When chalcopyrite cadmium germanium diphosphide is calculated with DFT (PBEsol), the formation energy is -0.09 eV/atom. Measurements on it find a formation enthalpy of -97.2 kJ/mol. When Se8SnVW2 (P3m1, no. 156) is calculated with DFT-LDA (remark: doubtful: it includes the strain energy of another functional's geometry), the formation energy is -0.32 eV/atom. When Ag2Ni (P-3m1, no. 164) is calculated with DFT (PBEsol), the formation energy is 0.19 eV/atom. We ran DFT (PBEsol) on SrCaAu2Al2 (P-3m1) and found that its formation energy is -0.61 eV/atom. We ran HSE06 hybrid DFT on Ag5Pt3 (Cmmm, no. 65) (remark: doubtful: it includes the strain energy of another functional's geometry) and found that its formation energy is 0.00 eV/atom. We ran rev-vdW-DF2 on S3Se3SnZr2 (R3, no. 146) and found that its formation energy is -1.11 eV/atom. We ran MACE-MPA-0 (machine-learned potential) on Pb2SnTi3O9 (Cmmm) and found that its formation energy is -2.40 eV/atom. When O6Sn2Ti (P-31c, no. 163) is calculated with MACE-MPA-0 (machine-learned potential), the formation energy is -2.18 eV/atom. We ran MS-B86bl on CoFe3Ni7Pt (Pmm2, no. 25) (remark: doubtful: it includes the strain energy of another functional's geometry) and found that its formation energy is -0.15 eV/atom. When Ni2Se3 (P2_1/m, no. 11) is calculated with r2SCAN meta-GGA, the formation energy is -0.31 eV/atom. We ran DFT (PBEsol) on CNb2Sb MAX phase (P6_3/mmc, no. 194) and found that its formation energy is -0.50 eV/atom. We ran r2SCAN+D3(BJ) on Pt2S6V (P-3m1, no. 164) and found that its formation energy is -0.67 eV/atom. We ran r2SCAN meta-GGA on As4Fe2MoTi (Pm, no. 6) and found that its formation energy is -0.36 eV/atom. When BiKO6Ru2 (P4/mmm, no. 123) is calculated with LAK (remark: doubtful: it includes the strain energy of another functional's geometry), the formation energy is -1.32 eV/atom. When RhRuTiTl (F-43m, no. 216) is calculated with DFT (PBEsol), the formation energy is -0.27 eV/atom. We ran revTPSS on Cr5Re2 (I4/mmm, no. 139) (remark: doubtful: it includes the strain energy of another functional's geometry) and found that its formation energy is 0.06 eV/atom.